Simulation summary

r²SCAN predicts that Na$_3$LiTi$_2$O$_6$ in C2/m, #12 has a formation enthalpy of -2.72 eV atom⁻¹.
r²SCAN gives USn3 in Pm-3m a bulk elastic modulus of 65 GPa.
r²SCAN gives YInTeO$_6$ in P312, #149 an electron effective mass m$_n$* (density of states) of 0.43 m_e, a N$_c$ at room temperature of 7e+18 per cm³, an energy offset of the second conduction band from the first of 3.00 eV, a m$_h$* of 6.9 m_e, a m*$_{DOS}$,h of 11 m_e and an effective density of states at the valence band edge at room temperature of 8.7e+20 per cm³.
r2SCAN + spin-orbit coupling predicts that CaFe$_3$Ge$_2$ in P6$_3$/mmc, #194 has an orbital contribution to the Ca magnetic moment with spins oriented along the c axis of -0.001 Bohr magnetons and a Ca orbital moment for magnetization along the a axis of -0.002 Bohr magnetons.
r2SCAN+rVV10 gives NbWSeS$_3$ in Pm, #6 a calculated bandgap of 0.00 eV.
r2SCAN+rVV10 gives Tl5LaCl8 in I-4 an energy separation ΔE to the next valence band of 0.00 eV.
r²SCAN predicts that RbKCO3 in C2/c has a minimum C–O interatomic distance of 1.29 Å, a minimum K–O interatomic distance of 2.67 Å and a minimum Rb–O interatomic distance of 2.94 Å.
r²SCAN predicts that GdCrON in Pca2$_1$, #29 has an average volume of gadolinium atoms by Bader partitioning of 15.4 Å^3, an average volume of chromium atoms by Bader partitioning of 12.1 Å^3, an average volume of oxygen atoms by Bader partitioning of 13.5 Å^3 and an average volume of nitrogen atoms by Bader partitioning of 12.7 Å^3.
r2SCAN+rVV10 gives FrCuO in Cmcm, #63 a calculated minimum vertical gap between the valence and conduction bands of 0.99 eV, a calculated band-gap energy (incl. SOC) of 0.98 eV and a calculated minimum direct band gap with spin-orbit coupling of 0.99 eV.
r²SCAN gives La$_6$PdAu in I4/mmm, #139 a R at λ = 450 nm of 65 %, a R at λ = 550 nm of 69 %, a R at λ = 633 nm of 73 % and a R at λ = 650 nm of 73 %.
r²SCAN gives YSc$_2$ZnO in P4/mmm, #123 a 4d-projected local density of states at the Fermi level per eV per yttrium atom of 0.54, a 3d-projected local density of states at the Fermi level per eV per scandium atom of 0.74, a 3d-projected local density of states at the Fermi level per eV per zinc atom of 0.014 and a 2p-projected local density of states at the Fermi level per eV per oxygen atom of 0.018.
r²SCAN predicts that YPt$_7$P$_2$ in I4/mmm, #139 has a g(E$_F$) of 0.35 per eV per atom.
r2SCAN+rVV10 shifted to the HSE06 gap predicts that Cs$_2$GeSe$_2$S in C2/m, #12 has an energy at which direct absorption first reaches 1 per micrometre of 3.30 eV, a calculated absorption onset energy minus bandgap of 0.23 eV, an energy at which direct absorption first reaches 10 per micrometre of 3.78 eV, a direct absorption coefficient at 589 nm of 0.00 per μm and a photovoltaic efficiency limit of a 0.5 μm film from direct optical transitions of 2.2 %.
r²SCAN predicts that LaNi$_4$Ga$_8$ in I4/mmm, #139 has an average interband ε₂ between 800 and 2500 nm of 37.
r2SCAN+rVV10 predicts that La$_2$AgGaTe$_5$ in Cmc2$_1$, #36 has a modulus of elasticity in shear of 21.3 GPa, a Young's modulus (Y) of 55.6 GPa, a Poisson's ratio (μ) of 0.31, a mass density of 6.65 g/cm³, an inverse volume compressibility of 47.5 GPa and a universal elastic anisotropy index of 0.14.
r2SCAN+rVV10 gives K$_2$BaSbF in P4/mmm, #123 a conduction-band effective mass parallel to the ab plane of 0.18 m_e and an effective mass of electrons along the crystallographic c axis of 1.2 m_e.
r2SCAN shifted to the HSE06 gap predicts that Na$_2$LiAlP$_2$ in Cmce, #64 has a calculated absorption onset energy minus bandgap of 0.25 eV, an energy at which direct absorption first reaches 10 per micrometre of 3.53 eV, a direct absorption coefficient at 589 nm of 0.00 per μm and a photovoltaic efficiency limit of a 0.5 μm film from direct optical transitions of 6.7 %.
r2SCAN + spin-orbit coupling gives Al$_2$O$_3$ in C2/c, #15 a r2SCAN band gap with spin-orbit coupling of 5.43 eV. Experiment gives Al2O3 (α, R-3c) a band gap of 8.8 eV (300 K).
r²SCAN predicts that YPd$_3$Au$_4$ in I4/mmm, #139 has an abs. cross section per particle volume (small sphere in water, 400–700 nm) of 16 μm²/μm³ and an abs. cross section per particle volume (small sphere in water, 700–1350 nm) of 6.4 μm²/μm³.
r2SCAN+rVV10 gives ZnSnSbAs in Cc, #9 a dE_g/dP of 83.6 meV/GPa, a calculated volumetric deformation potential of the energy gap of -4.75 eV, a calculated volume deformation potential of the minimum direct band gap of -4.75 eV and an inverse volume compressibility of 56.8 GPa.
r²SCAN predicts that Ru-99 Moessbauer spectrometry of Ti$_6$RuSn$_2$ in P$\bar{6}$2m, #189 has a Ru Mössbauer isomer shift with respect to ruthenium metal of 0.30 mm/s, an e²qQ for Ru of 1.11 mm/s, a principal component of the electric field gradient at the ruthenium site of 14.4 ×10²¹ V/m² and an EFG asymmetry parameter η at the Ru site of 0.00.
r2SCAN shifted to the HSE06 gap gives BiGaRuO$_6$ in P4$_2$nm, #102 an ordinary-ray index of refraction at a wavelength of 589 nm of 2.97 and a n$_c$(589 nm) of 2.29.
r²SCAN gives Na$_2$HoTmS$_4$ in P2/m, #10 (remark: 4f levels left out) an energy above the ground-state hull of 0.0 meV/atom and a mass density of 4.77 g/cm³.
r2SCAN+rVV10 gives SrV2F12 in P-4m2 an energy separation ΔE to the next valence band of 0.00 eV.